Computed values

Crystal & Symmetry & System & Theory & Remark & Result \\
\hline
Sr-doped tetragonal (P42/nmc) Hf0.5Zr0.5O2 with Sr on 6.25% of cation sites and compensating vacancies on 3.12% of O sites & - & stress-free, one quasi-random Hf15Zr15Sr2O62 cell & PBEsol & not checked against measurements; the tetragonal cell is distorted, and is tetragonal only on average & pseudocubic lattice parameter, shortest axis 5.101 Å; intermediate-length cell edge in the pseudocubic setting 5.114 Å; maximum pseudocubic lattice parameter 5.159 Å \\
Si(111) surface with each topmost Si atom bonded to one F atom & - & etch step (*Si)2SiF2 + HCl(g) → (*Si)SiClF2 + *SiH (HCl breaking the Si-Si back bond; once the site has reacted with 1 F2), 1.15 nm² cell & rev-vdW-DF2//r²SCAN+rVV10 & not checked against measurements; an adsorbed atom starts beneath the surface; other bonds change too & reaction energy from separated reactants to product -0.55 eV \\
reaction Ru(Cp)* → Ru(cyclo[CCHCHCHCH])* + H* on Ru(10-15) & - & - & rev-vdW-DF2 & the barrier may be far too high, as the path may not begin at the reactant's lowest pose & d(C–H) at the transition state for the bond being cleaved 1.53 Å; transition-state imaginary-mode wavenumber with immobile slab atoms, sign dropped 954 cm^-1; q_Bader(ads) at the TS -0.11 e; zero-point energy correction to the forward activation energy -0.14 eV \\
Al & Fm-3m & N_i & LAK + defect scattering theory & - & specific residual resistivity (dilute limit) 3.94 μΩ cm per at.% \\
amorphous Ga-Zn-O with Ga:Zn = 1:2 & - & Ga atom (bonded to 4 O; 3.57 Å from the defect) at interstitial H (charge -1; as H on metal; nearest metals Zn at 1.6 Å, Zn at 1.7 Å, Zn at 2.9 Å, Ga at 3.0 Å and Zn at 3.2 Å) & LAK on r²SCAN geometries & such values missed their lab check; a learned potential made the glass; usually not the lowest form at this charge; the sign means little, as η is near 1 & ⁷¹Ga quadrupolar coupling constant C_Q 20.6 MHz \\
α-cristobalite SiO2(101) surface with 4.9 single silanol groups per nm² & - & band of the rock of CH3 bonded to N (the 4th highest in wavenumber of 5 such; 4 modes per cell) at the reacting site after the step O-H* + SiMe2(NMe2)2 → O-SiMe(NMe2)2* + CH4, 1.6 nm² cell & r²SCAN+rVV10 & such values missed their lab check in r2SCAN+rVV10; the product may have lower forms & lowest harmonic normal-mode frequency within the band 1076 cm^-1; ν̃_harm of the band's highest-wavenumber component 1117 cm^-1; harmonic wavenumber for polarization perpendicular to the surface 1109 cm^-1; harmonic frequency for in-plane polarization 1104 cm^-1 \\
gas-phase release of a singly charged oxygen cation from WO2F⁺ to form WOF & - & - & ωB97M-V//ωB97X-D3(BJ) & not checked against measurements & energy change on dissociation at 0 K 10.95 eV \\
the reaction CH3CH2C(O)CHCHCHCH* → CH3CH2C(O)CCHCHCH* + H* on Co(0001) & - & - & optB88-vdW//rev-vdW-DF2 & the same calculation in rev-vdW-DF2 missed its lab check & reaction barrier measured from the adsorbed reactant 0.70 eV \\
a free-standing (001) film of 6 cation layers cut from polar orthorhombic (Pca21) Hf0.5Zr0.5O2 & - & polar axis c, Hf and Zr in alternate planes, with 3 H2O taken up on each face and 1 × (H⁺ taken off on the positive face and H⁺ added on the negative face) per 26 Å² cell & r²SCAN+rVV10 & not checked against measurements & average M–O_2c bond length on the positive polar face 2.02 Å; average net atomic charge (Bader) of oxygen with 2 cation neighbors at the polarization's positive face -1.29 e; mean bond length ⟨d⟩ between OH and its 2 cation neighbours on the face with positive bound charge 2.18 Å; mean Bader charge of μ_2-OH on the face at the positive end of the polarization -0.69 e; mean Bader charge of H2O bound to no cations (at the polarization's positive face) 0.00 e \\
pair of neutral Ne and Sn atoms in vacuum & - & lowest electronic state found, head-on collision, by centre-of-mass energy & scalar-relativistic MP2 & not checked against measurements & minimum interatomic separation R_min in a collision at 1 eV 2.066 Å; minimum interatomic separation R_min in a collision at 3 eV 1.777 Å; minimum interatomic separation R_min in a collision at 10 eV 1.480 Å; minimum interatomic separation R_min in a collision at 30 eV 1.233 Å; minimum interatomic separation R_min in a collision at 100 eV 0.975 Å; minimum interatomic separation R_min in a collision at 300 eV 0.726 Å \\
2H-WS2 & P63/mmc & Co on W's site & r²SCAN+rVV10 with HSE06 band edges & this method missed its lab check & lowest value of q among the stable charge states -2 e \\
gaseous AlCl2(NMe2) & - & name: dichloro(dimethylamido)aluminium & binary-encounter-Bethe (BEB) theory on Hartree-Fock orbitals with an ωB97M-V threshold & not checked against measurements & total electron-impact ionization cross section at 70 eV 16.0 Å²; total electron-impact ionization cross section at 100 eV 15.5 Å²; total electron-impact ionization cross section at 200 eV 12.2 Å²; total electron-impact ionization cross section at 500 eV 7.04 Å²; total electron-impact ionization cross section at 1000 eV 4.24 Å² \\